Formula & Space group & System & Functional & Remark & E$_{f}$(q = +1, E$_{F}$ = E$_{VBM}$) [eV] & E$_{f}$(q = 0, E$_{F}$ = E$_{VBM}$) [eV] & E$_{f}$(q = -1, E$_{F}$ = E$_{VBM}$) [eV] & Formation energy ΔE$_{f}$ with the Fermi level at the center of the bandgap [eV] \\
\hline
zincblende Ge$_{0.5}$Si$_{0.5}$ & - & point defect P$_{i}$, under the most favourable growth conditions for the dopant, Δμ_P = -0.36 eV relative to the elemental phase & r2SCAN with HSE06 band edges & a lower state may be missing; not checked against measurements & 3.43 & 3.91 & 4.57 & 3.91 \\
rutile MgF2 & P42/mnm & B on Mg's site, in the growth that favours it most, with chemical potentials relative to the elements of 0 eV for B and -3.29 eV for Mg & r2SCAN with HSE06 band edges & not checked against measurements & -2.74 & 4.55 & 12.73 & 1.99 \\